Computed values

compound  space group  case  theory  remark  result
CGe5Si4Sn2  P3m1, No. 156  -  PET-OMat-S (machine-learned potential)  -  lowest optical phonon frequency at Γ (imaginary shown as negative) 34.82 cm⁻¹
Fe2Si2WZr  Pm, No. 6  -  PBE  -  largest single-site spin moment (m_max) 1.560 μB
Nb4TiN5  I4/mmm  +1% biaxial strain in the (100) plane  PBE  -  volume per atom 10.7 Å3/atom
SnGe  R3m  +1.5% biaxial strain in the (0001) plane  PET-MAD-S 1.6 (machine-learned potential)  -  volume per atom 29.8 Å3/atom
IrMoPtW  Pmm2, No. 25  -1% [001] uniaxial strain  r2SCAN  -  cell parameter a 2.763 Å; lattice parameter b 4.479 Å; unit cell dimension c 4.831 Å; density 18.53 g cm⁻³; mean nearest-neighbor separation 2.744 Å; minimum first-shell distance around Mo 2.740 Å
Ba2NbO6Ti  P4/mmm, No. 123  +1% (110) biaxial strain  LDA  -  density of states within about 0.2 eV of the Fermi energy 0.192 states/eV per atom; energy relative to the unstrained structure 3.050 meV/atom; ⟨σ_∥⟩ (tension positive) 3.666 GPa
aluminum chloride (AlCl3)  C2/m, No. 12  -1% (001) biaxial strain  PBEsol+D3  -  energy relative to the unstrained structure 2.010 meV/atom; ⟨σ_∥⟩ (tension positive) -1.064 GPa
AlMoN2  P-3m1, No. 164  same cell size and shape as VMoN2  revTPSS  -  density of states within about 0.2 eV of the Fermi energy 0.280 states/eV per atom; Fermi-surface average of v_F 5.942 10⁵ m/s
C3Hf2Ta  C2/m, No. 12  C2/m chemical order, 50% hetero-pairs  MACE-MPA-0 (machine-learned potential)  -  volume per atom 12.0 Å3/atom
ClNZn2  P3m1, No. 156  -  LDA  -  incompressibility 68 GPa
GaBP2  R3m  -  PBE  -  second-order elastic constant C13 43.65 GPa; second-order elastic constant C33 266.3 GPa; second-order elastic constant C44 72.40 GPa; Poisson's ratio (Hill) 0.197; empirical Vickers hardness estimate 11.79 GPa; longitudinal acoustic velocity (polycrystalline average) 7.503 km s⁻¹
Bi2Pt3Se2  I213, No. 199  -  RPBE  -  density of states within about 0.4 eV of the Fermi energy 0.275 states/eV per atom
AgInO  Cmme, No. 67  -  PBEsol  -  density of states within about 0.4 eV of the Fermi energy 0.134 states/eV per atom; highest Γ-point phonon frequency of the simulation cell 457.2 cm⁻¹
HfNZr  Cmmm, No. 65  +1% [010] uniaxial strain  r2SCAN  -  first-shell N bond distance (max.) 2.292 Å; average lateral strain -0.216 %
BrClN2Ti2  Pmm2, No. 25  -  PBE+D3(BJ)  -  lowest optical phonon frequency at Γ (imaginary shown as negative) 78.36 cm⁻¹
HgSeTeZn  R3m, No. 160  +2.4% (0001) biaxial strain  PET-OMAD-S+D3(BJ) (machine-learned potential)  without LO-TO splitting  highest optical phonon frequency at Γ 214 cm⁻¹